- Ba2PbTiO6 (Fm-3m): DFT-PBEsol v_L (polycrystal) 5.955 km/s, polycrystalline transverse sound velocity 3.418 km/s, Θ_D (elastic) 468.2 K
- NaLuZr2O6 (Fm-3m, No. 225): MACE-MPA-0 (machine-learned potential) v_L (polycrystal) 6.779 km/s, polycrystalline transverse sound velocity 3.484 km/s, Θ_D (elastic) 480.7 K
- fcc Ni: MEAM (force field) v_L (polycrystal) 5.793 km/s, polycrystalline transverse sound velocity 3.087 km/s, Θ_D (elastic) 462.8 K; vs measured: longitudinal speed of sound 5.79 km/s, transverse speed of sound 2.972 km/s (commercially pure), Debye temperature 375 K (coarse-grained)
- A15 V3Al: PET-OMAD-S (machine-learned potential) (remark: doubtful: the cell is unstable against strain in DFT) v_L (polycrystal) 5.778 km/s, polycrystalline transverse sound velocity 2.219 km/s, Θ_D (elastic) 315.3 K
- B1 GaAs, on the lattice of AlAs: MACE-MPA-0 (machine-learned potential) v_L (polycrystal) 4.758 km/s, polycrystalline transverse sound velocity 2.432 km/s, Θ_D (elastic) 307.5 K; vs measured: unstrained GaAs (F-43m): longitudinal speed of sound 5150 m/s, transverse speed of sound 3.35 km/s (single crystal, 300 K, piezoelectrically active shear mode); unstrained GaAs (zincblende, F-43m): Debye temperature 344 K (300 K)
- TiMoHf2 (Fm-3m, No. 225): PET-OMat-S (machine-learned potential) v_L (polycrystal) 3.655 km/s, polycrystalline transverse sound velocity 1.405 km/s, Θ_D (elastic) 177.9 K
- BaCa3 (Fm-3m, No. 225): DFT (r2SCAN) v_L (polycrystal) 3.187 km/s, polycrystalline transverse sound velocity 1.793 km/s, Θ_D (elastic) 164.4 K
- MgZnIn4O8 (F-43m, No. 216): SevenNet-l3i5 (machine-learned potential) v_L (polycrystal) 5.915 km/s, polycrystalline transverse sound velocity 3.041 km/s, Θ_D (elastic) 428.1 K
- TaP (Fm-3m, No. 225): DFT (r2SCAN) v_L (polycrystal) 5.399 km/s, polycrystalline transverse sound velocity 2.922 km/s, Θ_D (elastic) 384.8 K
- Ce3InO (Pm-3m, No. 221): MACE-MPA-0 (machine-learned potential) v_L (polycrystal) 3.959 km/s, polycrystalline transverse sound velocity 2.172 km/s, Θ_D (elastic) 249.4 K
- B20 CoSi (P213): DFT-PBE v_L (polycrystal) 7.511 km/s, polycrystalline transverse sound velocity 4.189 km/s, Θ_D (elastic) 627.0 K; vs measured: Debye temperature 510 K (calorimetric)
- TlBiO3 (Pm-3m): PET-OMat-S (machine-learned potential) v_L (polycrystal) 4.141 km/s, polycrystalline transverse sound velocity 2.303 km/s, Θ_D (elastic) 302.1 K
- MnN (Fm-3m, No. 225): MACE-MPA-0 (machine-learned potential) (remark: not the ground state) v_L (polycrystal) 5.474 km/s, polycrystalline transverse sound velocity 3.288 km/s, Θ_D (elastic) 518.8 K
- TiCo4Al (F-43m, No. 216): EAM (force field) v_L (polycrystal) 5.772 km/s, polycrystalline transverse sound velocity 3.021 km/s, Θ_D (elastic) 424.9 K
- Li3PS2Se2 (P2_1, No. 4): DFT-PBE v_L (polycrystal) 3.754 km/s, polycrystalline transverse sound velocity 1.920 km/s, Θ_D (elastic) 229.0 K
- Ba3PbS4 (Pm-3m, No. 221): MACE-MPA-0 (machine-learned potential) v_L (polycrystal) 3.969 km/s, polycrystalline transverse sound velocity 2.268 km/s, Θ_D (elastic) 236.4 K